1. ordered In0.25Al0.75As [P-43m], B_As center, atomically ordered alloy: r2SCAN meta-GGA Bader charge of the B atom in charge state -1 -2.26 e, Bader charge of the B atom in charge state -2 -2.44 e